First-principles data

r2SCAN+rVV10 run on free-standing (001) slab of polar orthorhombic (Pca21) HfO2 with 6 cation layers, polar axis along c, 1×2 supercell (52 Å²) with 2 OH⁻ adsorbed on the positive surface and 2 H⁺ on the negative surface, 1 Mg substituting for Hf and 1 oxygen vacancy, dopants in the outermost cation layer of the positive polar surface (remark: this method missed its lab check; the doped film is only metastable with the dopants in the middle) finished: segregation energy from the film's middle (negative if favorable) = -0.572 eV per Mg